ordered Mg₀.₅Zn₀.₅La₃ in No. 123 by PET-OMAD-S (machine-learned potential) (remark: without LO-TO splitting) => ω_max(Γ) 180 1/cm